First-principles data

When a vacancy–S defect pair (Vac$_\text{C}$–S$_\text{C}$) in cubic diamond (C) (total magnetization (μB): 0 for q = 0, 1 for q = -1) is calculated with DD-r2SCAN (remark: such values missed their lab check), the photoluminescence linewidth at 0 K for recombination of a conduction-band electron with the defect in charge state 0 is 0.33 eV and the luminescence band width at 0 K for capture of a hole by the defect with charge -1 is 0.33 eV.
We ran r2SCAN meta-GGA on a Zn atom (bonded to 5 O; 2.60 Å from the defect) at interstitial H (charge -1; as a hydroxyl; nearest metals Ga at 2.4 Å, Ga at 2.5 Å, Ga at 2.5 Å, Ga at 2.6 Å and Zn at 2.6 Å) in non-crystalline Ga-Zn oxide of metal composition Ga:Zn = 5:1 (remark: such values missed their lab check; a learned potential made the glass; metals trap two of the electrons; includes a lasting rearrangement of the glass) and found that its QCC C_Q for Zn-67 is 18.7 MHz and its electric field gradient asymmetry parameter is 0.40.
We ran HSE06-D3(BJ)//r2SCAN+rVV10 on the etch reaction LaCl3(s) + 3 CH3SH(g) → La(SCH3)3(g) + 3 HCl(g) of LaCl$_{3}$(s) [P63/m] (remark: only r2SCAN+rVV10 has a lab check's verdict) and found that its total reaction energy per atom removed is 6.13 eV.
When the (100) orthorhombic PdSi surface [Pnma] (MnP prototype, axis choice b < a < c, 16.7-Å slab relaxed in a 1×1 surface cell, corrugated cleavage surface whose halves interlock by 0.03 Å, Pd termination on each side, Pd at a depth of 0.35 Å below the outermost atom) is calculated with r2SCAN meta-GGA, the atomic displacement along the outward surface normal from the bulk-truncated position is -1.26 angstrom, the lateral atomic relaxation from the bulk-truncated position is 1.94 angstrom, the partial charge from Bader analysis is -0.42 e and the nearest Pd–Si separation is 2.436 angstrom.